crystal	symmetry	system	method	remark	result
densified a-SiO2	-	one Ar atom, lowest-energy site in one cell, centered 2.98 Å from the nearest atom of the pristine glass, shortest contact Ar–O 3.06 Å	rev-vdW-DF2 on r2SCAN+rVV10 geometries	not checked against measurements; the glass is a bond-switching model	E_sol (vs. free gas, < 0 if bound) -0.17 eV
additional cobalt atom in the amorphous SiO2 matrix	-	charge state 0, averaged over the lowest-energy site in each cell	HSE06 on r2SCAN geometries	not checked against measurements; a learned potential made the glass	solution energy relative to an isolated Co atom -0.63 eV
Ta4N5 (tantalum nitride)	I4/m, #87	silver interstitial defect	PBEsol on r2SCAN geometries	not checked against measurements	dissolution energy of Ag, referenced to bulk Ag 4.37 eV
H-free amorphous silicon oxycarbide with 9 at.% C (Si42C10O64 model)	-	one N2 molecule, lowest-energy site in one cell, centered 3.45 Å from the nearest atom of the pristine glass, shortest contact N–O 3.27 Å	rev-vdW-DF2 on r2SCAN+rVV10 geometries	not checked against measurements; the glass is a bond-switching model; for the intact gas, which may also react with the glass	E_sol (vs. free gas, < 0 if bound) -0.32 eV
TiN (titanium nitride)	Fm-3m, #225	oxygen interstitial defect, lowest-energy site, O coordinated by 4 Ti and 4 N, O from H2O with H2 as by-product	RPBE on rescaled r2SCAN geometries	not checked against measurements	solution energy E_sol excluding zero-point energy 4.71 eV; zero-point-corrected dissolution energy (zero-point term from r²SCAN) 4.55 eV
additional calcium atom in the amorphous AlN matrix	-	q = +2, midgap Fermi level, mean over the most stable site in each supercell	DD-PBE0 on r2SCAN geometries	not checked against measurements; a learned potential made the glass	solution energy relative to an isolated Ca atom -2.29 eV
extra Al atom in porous OSG (SiCOH) with CH3:Si = 2:3	-	q = +1, midgap Fermi level, mean over the most stable site in each supercell	PBEsol on r2SCAN geometries	not checked against measurements; the glass is a bond-switching model	E_sol (ref. bulk Al) 0.95 eV; solution energy relative to an isolated Al atom -2.86 eV
Mo2N (molybdenum nitride)	I41/amd, #141	silicon on the nitrogen site	PBEsol on r2SCAN geometries	not checked against measurements; the host's order may not be its lowest; the perfect host can distort, which makes this less sure	Si impurity formation energy, referenced to bulk Si and N2 4.27 eV